Task: estimate the r2SCAN + Landauer transport result for silver at a Σ3 (112)[1-10] symmetrical tilt grain boundary in face-centered cubic copper (solute in place of Cu, solute density per area 1.6 nm⁻²) (remark: this method missed its lab check on pure metals' clean boundaries; may not be converged).
Answer: specific resistance added to the clean boundary's 0.021 fΩ m², specific resistance 0.126 fΩ m², mean electron reflection probability 12.4 % and Landauer conductance per area 0.9870 ×10¹⁵ S/m²

Q: What does r2SCAN + Landauer transport give for Cu impurity at the bcc Mo Σ5 (310)[001] symmetric tilt GB (solute in place of Mo, solute density per area 3.19 nm⁻²) (remark: this method missed its lab check on pure metals' clean boundaries; the solute changed the boundary's structure; may not be converged)?
A: The specific resistance added to the clean boundary's is 0.216 fΩ m², the specific resistance is 0.884 fΩ m², the mean electron reflection probability is 52.0 % and the Landauer conductance per area is 0.5886 ×10¹⁵ S/m².

Task: estimate the LAK + Landauer transport result for O_i at the asymmetric 22° GB (10 -9 -1 7)/(5 -11 6 7), hcp Ru (rank 1 among 136 sites, lowest MLIP energy first, solute density 0.84 nm⁻²) (remark: the same calculation in r2SCAN missed its lab check on pure metals' clean boundaries).
Answer: specific resistance added to the clean boundary's 0.041 fΩ m², specific resistance 0.705 fΩ m², mean electron reflection probability (incident from the (10 -9 -1 7) grain) 52.3 %, mean electron reflection probability (incident from the (5 -11 6 7) grain) 53.4 % and Landauer conductance per area 0.7503 ×10¹⁵ S/m²

Task: estimate the PBEsol+SOC + Landauer transport result for fcc Ir Σ5 (210)[001] symmetric tilt grain boundary with Ti segregant (solute in place of Ir, solute density per area 6.05 nm⁻²) (remark: the same calculation in r2SCAN missed its lab check on pure metals' clean boundaries; may not be converged).
Answer: specific resistance added to the clean boundary's 0.688 fΩ m², specific resistance 1.18 fΩ m², mean electron reflection probability 69.8 % and Landauer conductance per area 0.5899 ×10¹⁵ S/m²

Task: estimate the PBEsol + Landauer transport result for S solute at the fcc Rh Σ3 (111)[1-10] STGB (coherent twin) (solute in place of Rh, solute density per area 5.33 nm⁻²) (remark: the same calculation in r2SCAN missed its lab check on pure metals' clean boundaries; may not be converged).
Answer: specific resistance added to the clean boundary's 0.384 fΩ m², specific resistance 0.462 fΩ m², mean electron reflection probability 50.5 % and Landauer conductance per area 1.092 ×10¹⁵ S/m²

Q: What does LAK + Landauer transport give for Al substituting for Ru at the asymmetric 35.4° grain boundary (1 -4 1)/(-11 -4 5) (Σ27) in CsCl-type RuAl (lowest arrangement found, 7.06 antisite atoms per nm²) (remark: the same calculation in r2SCAN missed its lab check on pure metals' clean boundaries; includes any change in the boundary's own structure; a lower structure may exist; may depend on the cell's size)?
A: The specific resistance added to the clean boundary's is 1.26 fΩ m².

Q: What does PBEsol + Landauer transport give for Ti on the Al site at the Σ3 (111)[1-10] symmetric tilt grain boundary of CsCl-type NiAl (areal solute density 1.76 atoms/nm²) (remark: the same calculation in r2SCAN missed its lab check on pure metals' clean boundaries; may not be converged)?
A: The specific resistance added to the clean boundary's is 0.128 fΩ m², the specific resistance is 0.808 fΩ m², the mean electron reflection probability is 46.7 % and the Landauer conductance per area is 0.5782 ×10¹⁵ S/m².

Task: estimate the PBEsol + Landauer transport result for Cl substituting for Al at the Σ5 (310)[001] symmetric tilt grain boundary in L12 Al<sub>3</sub>Sc (areal solute density 1.89 atoms/nm²) (remark: the same calculation in r2SCAN missed its lab check on pure metals' clean boundaries; may not be converged).
Answer: specific resistance added to the clean boundary's 0.010 fΩ m², specific resistance 1.77 fΩ m², mean electron reflection probability 50.7 % and Landauer conductance per area 0.2862 ×10¹⁵ S/m²